Formula	Symmetry	System	Functional	Remark	Result
Sr4SnS5	I4	holes	HSE06 with spin–orbit coupling	-	Seebeck coefficient at 900 K (doping 1e+18 per cm³) 689 μV/K; Seebeck coefficient at 900 K (doping 1e+19 per cm³) 490 μV/K; Seebeck coefficient at 900 K (doping 1e+20 per cm³) 290 μV/K; Seebeck coefficient at 900 K (doping 1e+21 per cm³) 76 μV/K
ZrPtGe	F-43m, no. 216	-	r2SCAN meta-GGA	-	electronic permittivity 15.8; ionic permittivity 3.62; refractive index 3.98; birefringence 0.000; reflectance below the gap 0.358; electronic polarisability 11.7 Å³ per formula unit
Sb2SiTe4	R-3m, no. 166	electrons	r2SCAN with spin–orbit coupling	The undoped crystal's own electrons and holes change the coefficient by 10 μV/K or more up to 10¹⁹ per cm³ at 300 K, up to 10²⁰ at 600 K and up to 10²⁰ at 900 K, and the second set's often at heavier doping and lower temperature too. Those values, of which some even have their sign reversed, hang on the gap, and on giving electrons and holes the same relaxation time. r2SCAN usually makes a gap too narrow. HSE06 gives these bands a gap of 0.13 eV	Seebeck coefficient at 300 K (doping 1e+18 per cm³) -55 μV/K; Seebeck coefficient at 300 K (doping 1e+19 per cm³) -174 μV/K; Seebeck coefficient at 300 K (doping 1e+20 per cm³) -87 μV/K; Seebeck coefficient at 300 K (doping 1e+21 per cm³) -64 μV/K
BiSe2	C2/m, no. 12	600 K	r2SCAN+rVV10	-	frequency below which heat is carried (50%) 26 cm-1; frequency below which heat is carried (90%) 75 cm-1